First-principles data

* Au2Si [Fm-3m]: PET-MAD-S 1.6 (machine-learned potential) E_form 0.06 eV/atom
* AuInSn2 [P4mm]: DFT-HSE06 lowest zone-center optical phonon frequency (negative if imaginary) 12.80 1/cm
* tetragonal B5N4As [I-4m2]: SevenNet-l3i5 (machine-learned potential) (remark: doubtful: it relaxed to a cell whose proportions differ from the given one's by over 8%) K0 285 GPa
* cubic Pb6SiO8 [F-43m]: MACE-MPA-0 (machine-learned potential) volume per atom 21.0 A^3/atom
* rhombohedral LiScSn2O6 [R3]: DFT (LDA) lowest zone-center optical phonon frequency (negative if imaginary) 173.2 1/cm
* cubic Fr2LuAgBr6 [Fm-3m]: DFT-r2SCAN harmonic mean of the directional hole effective masses 0.705 mₑ
* ZnSe2C2O6F6 [R-3]: DFT (LDA) harmonic mean of the directional hole effective masses 2.603 mₑ
* tetragonal Ba2VO4 [I4/mmm]: PBEsol+SOC density of states within about 0.2 eV of the Fermi energy 0.553 states/eV per atom, largest on-site spin moment 0.701 μB, max. abs. orbital moment on a single atom 0.042 μB
* tetragonal ScPd5Si [P4/mmm]: DFT-PBEsol elastic constant C33 274.4 GPa, elastic constant C44 73.99 GPa, Poisson's ratio (Voigt–Reuss–Hill average) 0.316, longitudinal wave velocity of the polycrystalline aggregate 5.406 km s⁻¹, polycrystalline shear wave velocity 2.802 km s⁻¹, Debye characteristic temperature from elastic data 377.3 K
* rhombohedral Ag2SnGeBr6 [R3], uniaxially strained by -3% along [0001]: DFT-HSE06 theoretical minimum direct band gap 3.716 eV, strain energy 0.908 meV/atom, σ (uniaxial, tension positive) -0.288 GPa
* monoclinic YTiN2 [C2/m]: DFT-HSE06 theoretical bandgap 0.00 eV
* monoclinic LiCuGa2Se3S [Cm]: r2SCAN+D3(BJ)-ATM theoretical bandgap 1.07 eV
* tetragonal Al2CO (aluminum monoxycarbide) [I-42d]: HSE06+BSE n(589 nm) with excitonic effects 2.440; vs experimental value: Al2CO (hexagonal, P63mc): refractive index = 2.16 (at 589 nm, along c)
* tetragonal W4Al3 [I4/mmm]: DFT-r2SCAN ρ 12.59 g cm⁻³, average nearest-neighbour interatomic distance 2.706 Å, unit-cell edge length a 3.266 Å, lattice parameter c 20.19 Å, avg. NN distance at the W site (9 neighbors) 2.730 Å
* Na2Mg2PSb [P4mm]: DFT-PBEsol (remark: doubtful) ⟨ε∞⟩ 8.431, n∞ (orientational average) 2.904
* CaInO2Cl [C2/m]: MACE-MPA-0 (machine-learned potential) volume per atom 19.3 A^3/atom
* Ca3ZnO4 [Pm]: rigid-ion Morse (force field) lowest zone-center optical phonon frequency (negative if imaginary) 32.87 1/cm
* Sc2Pd2HgAu [Amm2]: DFT-HSE06 E_form -0.91 eV/atom
* tetragonal LaRh2Si2N [I4/mmm]: PBEsol+DMFT theoretical bandgap 0.00 eV
* orthorhombic GeSi7 [Amm2]: PET-OMAD-S (machine-learned potential) (remark: without LO-TO splitting) ω_max(Γ) 497 1/cm
* tetragonal Ga2AlP3 [I-4m2], under biaxial strain of +3% in the (001) plane: PET-OMat-S (machine-learned potential) volume per atom 21.5 A^3/atom
* Fe3Al [Fm-3m]: DFT-r2SCAN (remark: without LO-TO splitting) ω_max(Γ) 354 1/cm
* rhombohedral In2NAs [R3m], fixed In2NP cell: PBEsol+SOC theoretical bandgap 0.00 eV
* CaO2 [Pa-3]: r2SCAN+D3(BJ) (remark: without LO-TO splitting) ω_max(Γ) 898 1/cm